B1 hafnium(III) nitride was studied in r2SCAN, where its density of states within about 0.2 eV of the Fermi level equals 0.305 states/eV per atom and its mean Fermi velocity equals 10.88 10⁵ m/s.